DFT results

crystal  symmetry  system  functional  remark  result
ordered Hf1.5Ti0.5Pt3  Amm2  -  optPBE-vdW  doubtful: it includes the strain energy of another functional's geometry  E_form -1.07 eV per atom
ordered RbAu3Sn0.5Si0.5  R3m  -  LDA  doubtful: it includes the strain energy of another functional's geometry  E_form -0.20 eV per atom
ordered Zr0.25Ti0.75N  I4/mmm  substitutional B impurity at the N site (next to 4 Ti and 2 Zr), substituted fraction x = 1/16  MACE-MPA-0 (machine-learned potential)  -  ΔE_sub 1.96 eV
RuGa2(001) slab  Fddd  film thickness 13.0 Å  r²SCAN  -  mean nearest-neighbor separation 2.549 angstrom; slab thickness between the outermost nuclei 11.05 angstrom; minimum interatomic distance 2.492 angstrom